Simulation summary

| crystal | system | method | remark | result |
|---|---|---|---|---|
| Rh(acac)3* → Rh(CH₃C(O)CHC(CH₂)O)(acac)2* + H* on Zn-modified Rh(111) (Zn coverage 15.9 nm⁻²) | 1.57 nm² cell, acac: acetylacetonate | r2SCAN+rVV10//rev-vdW-DF2 | the same calculation in rev-vdW-DF2 missed its lab check on clean surfaces' barriers; the slab's lower magnetic state isn't used; it binds differently on the clean surface | ΔETS relative to the clean surface (gas-phase reference for both) 3.83 eV |
| hydroxylated bixbyite In2O3(111), with 3.4 bridging OH per nm² | band of the O-H stretch of hydrogen-bonded OH bonded to three In (one mode per cell) at the reacting site after the step O-H* + HfCl4 → O-HfCl3* + HCl, 1.8 nm² cell | PBEsol | not checked against measurements; the product may have lower forms | surface-normal component of the infrared intensity per cell 220 km/mol |
| non-crystalline Ga-Zn oxide of metal composition Ga:Zn = 5:1 | 102 O atoms, sample 3, generated by quenching, no defect introduced | r2SCAN with semicore states | such values missed their lab check; a learned potential made the glass | ¹⁷O C_Q magnitude averaged over all sites 4.90 MHz; mean absolute ¹⁷O C_Q of the 3 OM2 sites (M = metal) 5.10 MHz; mean absolute ¹⁷O C_Q of the 84 OM3 sites (M = metal) 5.21 MHz; mean absolute ¹⁷O C_Q of the 15 OM4 sites (M = metal) 3.12 MHz |
| the reaction CoCp2(g) + 10 H2O2(g) → Co(s) + 10 CO2(g) + 15 H2(g) | - | ωB97M-V with measured sublimation enthalpies | this method missed its lab check | 298 K reaction enthalpy -29.42 eV |